Calculated properties

Task: estimate the r2SCAN+rVV10 result for a neutral vacancy on the carbon sublattice (V_C) (site 1 of 2) in TaC [P6_3mc] (32-atom simulation cell, Ta-rich chemical potentials) (remark: doubtful: it includes the strain energy of another functional's geometry).
Answer: formation energy 1.18 eV

Task: estimate the DFT (PBEsol) result for a neutral Ru-on-Sb antisite (next to 1 Co, 3 Ru and 6 Si) in RuCoSi2Sb2 [R3m] (24-atom cell).
Answer: mean outward shift of the defect site's first shell of neighbours -0.111 Å and largest shift of a host atom 0.220 Å

Task: estimate the SCAN result for substitutional niobium on the zirconium site (Nb_Zr) (site 2 of 2) in ordered Hf0.25Zr0.75O2 [Pmm2] (1/6 substitution).
Answer: net spin moment of the cell 1 μB and largest spin moment on one atom 0.766 μB

Q: What does DFT-LDA give for the (110) surface of stishovite (SiO2) [P42/mnm] (11.9 Å film) (remark: doubtful: it includes the strain energy of another functional's geometry)?
A: The surface energy is 1.62 J/m².
Experiment gives SiO2 (phase not stated) a mean surface energy of 0.287 J/m².